Q: What does r2SCAN give for an O atom (bonded to 3 Ga; 3.92 Å from the defect) at an O vacancy holding one H (charge +1; as H on metal; the missing O was bonded to 3 Ga; nearest metals Ga at 1.8 Å, Ga at 2.2 Å, Ga at 2.3 Å, Ga at 3.1 Å and Ga at 3.6 Å) in glassy Ga2O3 (remark: such values missed their lab check; a learned potential made the glass)?
A: The quadrupole coupling C_Q of ¹⁷O is 5.49 MHz and the field-gradient asymmetry η is 0.67.

Task: estimate the r2SCAN with semicore states result for an In atom (bonded to 6 O at 2.12 to 2.36 Å) (the higher in coupling of 2 such) in indium gallium oxide (amorphous, 2 In per 1 Ga) (undefected host, quenched structure no. 3) (remark: such values missed their lab check, which had only other elements; a learned potential made the glass).
Answer: quadrupole coupling C_Q of ¹¹⁵In 206 MHz

Task: estimate the harmonic transition-state theory on optB88-vdW//rev-vdW-DF2 result for the reaction Rh(C2H4)2(acac)* → Rh(C2H4)(acac)* + C2H4* on Rh(211) precovered with 7.9 O per nm² (1.78 nm² cell, acac: acetylacetonate) (remark: the same calculation in rev-vdW-DF2 missed its lab check on clean surfaces' barriers; the surface itself rearranges; DFT didn't follow the whole path; may be too fast, as any rise to the separated fragments isn't counted).
Answer: log10 of the forward rate constant in s⁻¹ (200 °C) 0.5, log10 of the forward rate constant in s⁻¹ (300 °C) 2.6 and log10 of the forward rate constant in s⁻¹ (400 °C) 4.2

Task: estimate the r2SCAN+rVV10 result for the band of the O-H stretch of weakly hydrogen-bonded OH bonded to Si (one mode per cell) at the reacting site before the step O-SiMe3* + SiH(NMe2)3 → O-SiH(NMe2)2* + SiMe3(NMe2) (earlier: SiMe3(NMe2) binds at O-H and loses NMe2 as HNMe2) on α-cristobalite SiO2(101) with 4.9 single silanols per nm² (1.6 nm² cell) (remark: such values missed their lab check in r2SCAN+rVV10).
Answer: harmonic wavenumber 3695 cm-1 and harmonic wavenumber with D in place of H 2691 cm-1

Task: estimate the r2SCAN result for hydrogen interstitial defect in a-In-Ta-O, In/Ta = 5/1 (averaged across sites, EF at the CBM, relative to half the H2 energy) (remark: a learned potential made the glass; not checked against measurements; single trapped electrons weren't searched, and may be lower in hybrids).
Answer: formation energy (charge +1) -0.75 eV and formation energy (charge -1, counting only the hydride at -1) 1.22 eV

Q: What does r2SCAN give for an O atom (bonded to 2 Ga and 2 Zn; 3.27 Å from the defect) at an O vacancy with one H 2.1 Å away (charge -1; as H on metal; the missing O was bonded to 2 In, 1 Ga and 1 Zn; the metals nearest to the vacant site are In at 1.3 Å, In at 2.1 Å, Ga at 2.3 Å, Zn at 2.7 Å and Ga at 3.4 Å) in amorphous InGaZnO4 (cooled at 3 K/ps) (remark: not checked against measurements; a learned potential made the glass; metals trap two of the electrons, and in HSE06 such forms are almost never as stable as charge +1; without the cell's charged background, about 0.2 eV higher per unit of positive charge; with the core hole its sign may differ)?
A: The initial-state O 1s binding-energy shift (relative to its element's mean in the defect-free film) is 1.10 eV and the initial-state O 1s binding-energy shift (relative to the same atom without the defect) is 0.49 eV.

Task: estimate the RPBE on rescaled r2SCAN geometries result for cleavage through a sheet of Sc on Ir sites in the (111) plane of Ir [Fm-3m] (3.91 Sc per nm² or 1 per 4 primitive cells of the plane, neutral cell, cut between atomic planes 2.22 Å apart) (remark: not checked against measurements).
Answer: change in the rigid work of separation per Sc atom (from the pure crystal's) 0.07 eV, peak traction (in rigid separation, estimated at r2SCAN's peak opening) 35.1 GPa and relative change in the peak traction (from the pure crystal's, estimated at r2SCAN's peak opening) -5.9 %

Q: What does LDA give for monolayer MgBr2 on monolayer ZrSe2 in antiparallel AbC AcB stacking (sites labeled bottom to top, uppercase for anions and lowercase for cations, strained to the same lattice parameter) (remark: not checked against measurements)?
A: The valence band maximum relative to the vacuum above is -5.539 eV and the conduction band minimum relative to the vacuum above is -5.228 eV.

Q: What does r2SCAN on r2SCAN+rVV10 geometries give for the reaction In-O + H2S → In-SH + H-O of one molecule with one In-O bond in In2O3 with an amorphous structure (a single bond of length 2.36 Å selected for low TS energy, target In bound to 6 O, departing O bound to 4 In at 93°, 93° and 134° from the bond) (remark: the same calculation in r2SCAN+rVV10 missed its lab check on reaction energies; a learned potential made the glass; other bonds change too; the search is unsure in glasses with a metal; the molecule falls apart with no barrier)?
A: The reaction energy (from the free gas and the empty glass, negative if favourable) is 1.88 eV.

Q: What does transition-state theory on RPBE//r2SCAN+rVV10 give for the reaction H2(g) + Cl* → H* + HCl(g) (exchange with a surface group; the molecule's H atom bonds to the surface group's Cl atom, and the rest of the molecule stays on the surface) at a surface In atom on otherwise adsorbate-free InN(10-10) surface (neighbouring N site occupied by H, cell area 1.61 nm²) (remark: not checked against measurements; the products lie above the transition state; the saddle may be that of another motion)?
A: The log10 of the rate of crossing the barrier in s⁻¹ (from the gas at 1 Torr, per free site, 400 °C) is -4.3, the log10 of the rate of crossing the barrier in s⁻¹ (from the gas at 1 Torr, per free site, 550 °C) is -2.8 and the log10 of the rate of crossing the barrier in s⁻¹ (from the gas at 1 Torr, per free site, 700 °C) is -1.8.

Q: What does r2SCAN+rVV10 give for Sr-doped polar orthorhombic Hf0.5Zr0.5O2 (Pca2₁) with Sr on 3.12% of cation sites and charge-compensating vacancies on 1.56% of O sites (epitaxial constraint: polar phase (111), biaxial strain 0%, orientation of lowest energy for this phase, 1 SQS, Zr16Hf15SrO63)?
A: The effective coordination number of O is 3.4 and the mean bond length of O is 2.137 Å.

Task: estimate the r2SCAN+rVV10 with HSE06 band edges result for a Re dopant on an Al site in Al4Sb3As [P-43m] (ordered alloy, under the most favorable growth conditions for the defect, Δμ_Re = -0.21 eV and Δμ_Al = -0.48 eV relative to the elemental phases) (remark: not checked against measurements).
Answer: formation energy with Fermi level at valence band top (charge +2) 3.04 eV, formation energy with Fermi level at valence band top (charge +1) 3.15 eV, formation energy with Fermi level at valence band top (charge 0) 3.64 eV, formation energy with Fermi level at valence band top (charge -1) 4.98 eV, formation energy with Fermi level at valence band top (charge -2) 6.86 eV and formation energy with Fermi level in mid gap 3.64 eV

Q: What does harmonic transition-state theory on r2SCAN+rVV10//rev-vdW-DF2 give for the elementary step RuCl2(CO)3* → RuCl2(CO)2* + CO* over Ru(0001) in the presence of 7.9 preadsorbed NH species per nm² (1.02 nm² surface supercell) (remark: the same calculation in rev-vdW-DF2 missed its lab check on clean surfaces' barriers; the layer rearranges into a higher form than its reference, and a lower one may exist; the barrier may be too high, as the path starts above the reactants' lowest state; may be too fast, as any rise to the separated fragments isn't counted)?
A: The log10 of the forward rate constant in s⁻¹ (200 °C) is 8.7, the log10 of the forward rate constant in s⁻¹ (300 °C) is 9.4 and the log10 of the forward rate constant in s⁻¹ (400 °C) is 9.9.

Task: estimate the r2SCAN on r2SCAN+rVV10 geometries result for a surface Co atom (bonded to 9 Co, and to Si of the adsorbate; 0.1 Å below the adsorbate-free surface's top heavy atom; one of 3 alike) beside reacted SiBr4 (split into BrSi (on Co) and 3 × Br (on Co)) on clean Co(0001) (adsorption density 1.19 nm⁻²) (remark: other products may be lower).
Answer: Bader charge of Co (ground state) -0.25 e, Bader charge of Co (with the core hole, counting its charge) -0.28 e, local spin moment of Co (ground state) 1.53 μB, local spin moment of Co (with the core hole) 0.32 μB and range of the initial-state Co 2p3/2 shifts over the like atoms (highest less lowest) 0.05 eV

Task: estimate the PBEsol on HSE06 geometries result for a N dopant on an O site neighboring an Y dopant on a Hf site in zircon-type HfSiO4 (charge 0, spin 1, about Cs symmetry, nucleus: Hf with 7 O at 2.04 to 2.30 Å and 1 N at 2.23 Å, 2.23 Å from the atom with the most spin).
Answer: net spin on the atom (in its Voronoi cell) -0.015 electrons

Task: estimate the LAK on r2SCAN geometries result for a Ga atom (bonded to 4 O; 3.83 Å from the defect) at interstitial H (charge -1; as H on metal; nearest metals In at 1.8 Å, In at 2.7 Å, Zn at 2.8 Å, Zn at 2.9 Å and Zn at 3.5 Å) in amorphous 2:1:1 indium-gallium-zinc oxide (remark: such values missed their lab check; a learned potential made the glass; usually not the lowest form at this charge; the sign means little, as η is near 1).
Answer: quadrupole coupling C_Q of ⁷¹Ga 17.0 MHz

Task: estimate the LC-ωPBE-D3(BJ)/SMD//B3LYP-D4 result for H2O2 oxidation of the Ge–Ge linkage of Ge(GeH3)3-GeH3 (a molecular model of germanium) in water (concerted oxidation with 3 additional explicit waters, etchant concentration 1 mol L⁻¹) (remark: this method missed its lab check; the change with temperature is unreliable; ωB97M-V's barriers for Ge and SiGe are far above those from measured etch rates).
Answer: log10 of the Eyring rate per bond in s⁻¹ (80 °C, 1 mol/L of etchant) -17.8

Q: What does HSE06 give for Si on Al's site next to Y on Al's site in wurtzite AlN [P63mc] (in its lowest form at each charge) (remark: not checked against measurements)?
A: The transition level above the valence band top at a hydrostatic volume change of -1.5% (0/-1) is 5.432 eV, the transition level above the valence band top at a hydrostatic volume change of +1.5% (0/-1) is 5.304 eV, the transition level above the valence band top at -2% biaxial strain in the (001) plane (0/-1) is 5.611 eV, the transition level above the valence band top at -1% strain under uniaxial stress along [100] in the most favourable orientation (0/-1) is 5.401 eV and the transition level above the valence band top at +1% strain under uniaxial stress along [100] in the most favourable orientation (0/-1) is 5.294 eV.

Task: estimate the DD-r2SCAN result for a vacancy of Si in Si2N2O [Cmc21] (in its lowest form at each charge) (remark: not checked against measurements).
Answer: relaxation volume (charge 0) -10.7 Å³, slope of the formation energy with tensile biaxial strain in the (001) plane (charge 0) 362 meV/% and slope of the formation energy with tensile strain under uniaxial stress along [100] (charge 0) -1 meV/%

Q: What does r2SCAN give for an O atom (bonded to 2 In and 2 Zn; 3.20 Å from the defect) at an O vacancy (charge 0; the missing O was bonded to 1 In and 3 Zn; nearest metals In at 1.4 Å, Zn at 1.9 Å, Zn at 2.0 Å, Zn at 2.2 Å and Zn at 3.2 Å) in amorphous 2:1:3 indium-gallium-zinc oxide (remark: not checked against measurements; a learned potential made the glass; with the core hole its sign may differ)?
A: The initial-state O 1s binding-energy shift (relative to its element's mean in the defect-free film) is -0.26 eV and the initial-state O 1s binding-energy shift (relative to the same atom without the defect) is 0.09 eV.

Task: estimate the r2SCAN+rVV10 result for the etch step (*N)2(*NH)SiF + HF(g) + NH3(g) → (*N)2SiF2···*NH2 + NH3(g) (HF adding across the Si-N back bond (to *NH), with NH3 as the proton's relay) on β-Si3N4(0001) passivated by 6.0 OH and 6.0 NH per nm² (surface unit cell of 1.50 nm²) (remark: this method missed its lab check on barriers; a lower path may exist; the surface is metastable, as it has a lower form).
Answer: activation barrier (from the adsorbed state) 1.64 eV, transition-state energy (relative to the separated reactants) 0.11 eV, reverse barrier (from the adsorbed products) 0.80 eV and overall barrier (largest rise from any state to a later one, desorption included) 1.72 eV

Task: estimate the r2SCAN result for a Si dangling bond (backed by two Si and one O) with added NH2 near the interface of Al2O3 on Si(001) (0.6 Å into the Si from interface 2, the lower (001) face of Si against Al2O3) (remark: one site in one model; shallow levels aren't counted; a lower structure may be missing; the passivant also bonds to other atoms).
Answer: stable charge across the gap of Si 0.00 e

Task: estimate the HISS result for interstitial H in amorphous In-Y oxide (In:Y = 5:1) (remark: a learned potential made the glass; not checked against measurements; only 4 of 12 sites gave a value; a larger cell would probably lower r2SCAN's barrier at some sites).
Answer: standard deviation over sites of the lowest single-hop barrier (charge -1, from H on metal to a hydroxyl) 0.44 eV

Q: What does transition-state theory with Eckart tunneling on PW6B95-D3(BJ)//ωB97X-D3(BJ) give for the gas-phase oxygen transfer Ir(hfac)(CO)2 + N2O → IrO(hfac)(CO)2 + N2 (hfac: hexafluoroacetylacetonate) (remark: the same calculation in ωB97M-V missed its lab check on rates; a far lower saddle may exist)?
A: The log10 of the rate constant in cm³ molecule⁻¹ s⁻¹ (100 °C, high-pressure limit) is -39.5, the log10 of the rate constant in cm³ molecule⁻¹ s⁻¹ (200 °C, high-pressure limit) is -34.0, the log10 of the rate constant in cm³ molecule⁻¹ s⁻¹ (300 °C, high-pressure limit) is -30.4 and the log10 of the rate constant in cm³ molecule⁻¹ s⁻¹ (400 °C, high-pressure limit) is -27.8.

Task: estimate the r2SCAN result for Pd dissolved in TiSi2 [Cmcm] (chemical-potential range limited by precipitation of the pure elements or by vacancies forming spontaneously, without other compounds as competing phases) (remark: this method missed its lab check).
Answer: equilibrium activation energy of diffusion by Ti vacancies, from its most stable site (Ti-rich) 10.55 eV, equilibrium activation energy of diffusion by Si vacancies, from its most stable site (Ti-rich) 1.41 eV, equilibrium activation energy of diffusion by Ti vacancies, from its most stable site (Si-rich) 7.02 eV and equilibrium activation energy of diffusion by Si vacancies, from its most stable site (Si-rich) 2.11 eV

Task: estimate the PW6B95-D3(BJ)//ωB97X-D3(BJ) result for the gas-phase silylation IrCl(CO)3 + Si2Cl6 → Ir(SiCl3)(CO)3 + SiCl4 (remark: not checked against measurements).
Answer: transition-state enthalpy at 298 K (relative to the separated reactants, singlet path, step 2 of 2) -13.6 kJ/mol

Task: estimate the r2SCAN+rVV10 result for a surface Al atom (bonded to 3 O, and to S of the adsorbate; level with the adsorbate-free surface's top heavy atom) beside reacted EtSH (split into C2H5S (on Al) and H (on O)) on bare a-Al2O3 (adsorption density 0.90 nm⁻²) (remark: one small patch, and a learned potential made the glass; other products may be lower).
Answer: shortest bond length Al-O 1.71 Å, longest bond length Al-O 1.84 Å and bond length Al-S (to the adsorbate) 2.20 Å

Q: What does RPBE//rev-vdW-DF2 give for the reaction HfCpCl3* + H* → HfCl3* + CpH* on Hf/N-terminated HfN(100) (remark: this method puts whole depositions too far uphill)?
A: The reaction energy (each species adsorbed separately) is 1.10 eV.

Task: estimate the PBE0-D3(BJ)/SMD//B3LYP-D4 result for the aqueous cleavage of the Si-N bond of Si(NH2)3-N(SiH3)2 (a cluster model of silicon nitride) by HF with H3PO4 (3 further explicit waters, etchant at 1 mol/L, its parts already together, associative path) (remark: this method missed its lab check).
Answer: Gibbs energy of the third transition state relative to the separated reactants (Si-O forms and H transfer, 25 °C) -54.0 kJ/mol and Gibbs energy of the third intermediate relative to the separated reactants (adduct, 25 °C) -153.9 kJ/mol

Q: What does optB88-vdW//rev-vdW-DF2 give for the reaction Mo((CH3)3CN)2Cl2* → Mo((CH3)3CN)2Cl* + Cl* on Mo(110) precovered with 6.8 Cl per nm² (1.75 nm² surface supercell) (remark: the same calculation in rev-vdW-DF2 missed its lab check on clean surfaces' barriers; an earlier saddle may be higher; the clean surface's value is doubtful)?
A: The energy of the transition state less that on the clean surface, both relative to the gas is 3.57 eV.

Task: estimate the optB86b-vdW on r2SCAN geometries result for Be migration by the vacancy mechanism in OsAl [Pm-3m] (on Os's site, paired with a vacancy of Os) (remark: the same calculation in r2SCAN missed its lab check; an upper bound).
Answer: activation energy of diffusion at a fixed vacancy concentration 2.46 eV

Task: estimate the r2SCAN+rVV10 result for Al,P-codoped polar orthorhombic Hf0.5Zr0.5O2 (Pca2₁) with 3.12% Al and 3.12% P on the cation sites (fully relaxed, single Hf15Zr15AlPO64 SQS) (remark: not checked against measurements).
Answer: lattice constant a 5.276 Å, lattice constant b 5.038 Å and lattice constant c 5.055 Å